[DFT-HSE06] N dangling bond (backed by two Si) near the interface of nitrided SiO2 on Si0.75Ge0.25(110) strained to Si, 0.3 Å into the amorphous SiO2 from interface 2, total charge +1, reaction: N-H + H in a bond of the channel → bare N + H2 (remark: one path at one site in one model; the atom ends bonded to another, not bare; not checked against measurements): reaction energy (final less initial state) = 0.59 eV
[PBEsol on rescaled r²SCAN geometries] elemental silver (Ag) (space group Fm-3m), free-standing [111] NW (diameter 0.47 nm), longitudinal transport at 300 K, 7 atoms per period (remark: not checked against measurements; very sensitive to the Fermi level; run without spin, though it may be magnetic): ballistic conductance (Fermi level shifted by -0.2 eV) = 2.08 G₀, ballistic conductance (Fermi level shifted by -0.1 eV) = 2.00 G₀, ballistic conductance (Fermi level shifted by +0.1 eV) = 0.977 G₀, ballistic conductance (Fermi level shifted by +0.2 eV) = 0.274 G₀